DFT results

Ge4SiC3 (space group Pmm2, no. 25) (under 2 GPa pressure) was studied in r²SCANh, where its calculated bandgap equals 0.6 eV. AlGa2N3 (space group F222, no. 22) was studied in r2SCAN, where its total energy with respect to the C2221-ordered phase equals 1.819 meV per atom. Hf2Ca3Se7 (space group I4/mmm, no. 139) was studied in PBEsol, where its V/N equals 27 Å³ per atom. Nb2V2TaSi10 (space group I4/mmm, no. 139) was studied in MACE-MPA-0 (machine-learned potential), where its bulk modulus B equals 199 GPa. Within PBEsol, Co7Ti (space group Fm-3m, no. 225) (under biaxial strain of -2.25% in the (001) plane) is found to have a V/N of 11 Å³ per atom. Mo3ZrSe2Te6 (space group P3m1, no. 156) was studied in LDA (remark: doubtful: it includes the strain energy of another functional's geometry), where its E_f equals -0.5 eV/atom. Pd9Mn7 (space group I4/mmm, no. 139) was studied in HSE06, where its E_f equals -0.7 eV/atom. monoclinic WZnO4 (under biaxial strain of -2% in the (010) plane) was studied in HSE06, where its largest O–ligand distance in the first coordination shell equals 2.132 Å and its out-of-plane strain ε⊥ for the (010) orientation equals 2.321 %. Within PBEsol, Ga2HgO2Se2 (space group P1, no. 1) is found to have a calculated bandgap of 0.4 eV. RhV3Hf2 (space group R-3m, no. 166) was studied in PET-OMAD-S (machine-learned potential) (remark: without LO-TO splitting), where its highest-frequency Γ mode without LO–TO splitting equals 331 cm^-1. Within PET-OMat-S (machine-learned potential), SnGe4Si7 (space group P3m1, no. 156) (under biaxial strain of +1.5% in the (0001) plane) is found to have an energy difference ΔE with respect to the unstrained lattice of 5.015 meV per atom and an average in-plane stress (tensile positive) of 2.310 GPa. Within PBEsol, PtTiSi (space group P-62m, no. 189) is found to have a V/N of 15 Å³ per atom. ordered In0.5Al0.5Se (space group I-42d, no. 122) (under 0.5 GPa pressure) was studied in HSE06, where its lattice parameter a equals 7.222 Å, its cell length c equals 8.456 Å, its crystal density equals 4.514 g/cm^3, its ⟨dNN⟩ equals 2.599 Å, its smallest first-neighbour distance of aluminum equals 2.391 Å and its largest Al–ligand distance in the first coordination shell equals 2.391 Å. CuTi2Sb3 (space group P-4m2) was studied in PBEsol, where its elastic stiffness coefficient c33 equals 179.3 GPa, its elastic stiffness coefficient c44 equals 52.65 GPa, its Poisson's ratio (Hill) equals 0.267, its longitudinal wave velocity of the polycrystalline aggregate equals 4.929 km/s, its polycrystalline transverse sound velocity equals 2.778 km/s and its Debye temperature derived from elastic moduli equals 343.9 K. Na2PtC6N6 (space group P-31m) (+1.5% biaxial strain in the (0001) plane, other dimensions held) was studied in HSE06, where its ⟨dNN⟩ equals 1.403 Å, its smallest first-neighbour distance of carbon equals 1.156 Å and its largest C–ligand distance in the first coordination shell equals 1.156 Å. Within PBEsol, Bi2CdO6 (space group P-31m, no. 162) is found to have a density of electronic states g(E) within roughly 0.2 eV on either side of the Fermi level of 0.339 states/eV per atom. MnSeSN3Cl2 (space group P-1, no. 2) was studied in rev-vdW-DF2, where its magnetization M equals 0.2 μB/atom. Within HSE06, InPd2Mn (space group Fm-3m, no. 225) is found to have a magnetization M of 1.2 μB/atom. Within HSE06, In4Ag5Ni (space group C2/m, no. 12) (under biaxial strain of +1.2% in the (001) plane) (remark: doubtful) is found to have an energy difference ΔE with respect to the unstrained lattice of 1.567 meV per atom. Within HSE06+D3, ZrSe3 (space group P21/m, no. 11) is found to have a calculated bandgap of 1.1 eV. Experimentally, it has an optical gap of 1.25 eV (ZrSe3 type). Cr2LuBaO6 (space group P1, no. 1) was studied in PBE+U, where its E_f equals -2.8 eV/atom. Within rVV10, C2N2S2Se (space group Pnma, no. 62) ((001)-plane biaxial strain: +3.6%, cell clamped out of plane) is found to have a mh* (harmonic average over directions) of 2.765 m0, an energy difference ΔE with respect to the unstrained lattice of 4.558 meV per atom and an average in-plane stress (tensile positive) of 0.952 GPa. Cu3AgCo (space group R3m, no. 160) (under biaxial strain of -1% in the (0001) plane) was studied in EAM (force field), where its V/N equals 13 Å³ per atom. LaLiCu2Ni2 (space group P-3m1) was studied in N12, where its density of electronic states g(E) within roughly 0.2 eV on either side of the Fermi level equals 0.494 states/eV per atom.